Simulation summary

Task: estimate the RPBE//r²SCAN+rVV10 result for the reaction 1/2 H2(g) → H(surface) on rearranged form of bare C54-TiSi2(001), after adsorbing 15.3 H per nm² (1.57 nm² cell) (remark: not checked against measurements; a rebuilt layer, which a real surface needn't reach).
Answer: average reaction energy from zero to this coverage 0.01 eV and avg. reaction energy, initial coverage 11.5 nm⁻², final coverage as stated 0.07 eV